First-principles data

r2SCAN predicts that Mg4Zn3CdTe8 (space group C2) has a directional harmonic mean hole mass ⟨1/mh*⟩⁻¹ of 0.344 m_0 and an enthalpy of mixing ΔH_mix from the I-42d end members MgZnTe2 and MgCdTe2 of 3.404 meV/atom.
WC predicts that SrCaHgAs2 (space group Cmc2_1) (remark: doubtful: it includes the strain energy of another functional's geometry) has an E_form of -0.94 eV per atom.